Computed values

2H-WSe2 (P63/mmc, no. 194) | rev-vdW-DF2 | conduction-band effective mass 0.51 m_0
Rb2NaSbCl6 (Fm-3m, no. 225), in the unit cell of Rb2CuSbCl6 | PBEsol | conduction-band effective mass 0.52 m_0
SnCO4 (P2, no. 3) | WC | conduction-band effective mass 0.41 m_0
WSe3 (P4/ncc, no. 130), (001) plane strained biaxially by -1.5%, remaining dimensions unchanged | r2SCAN+D3(BJ) | conduction-band effective mass 0.31 m_0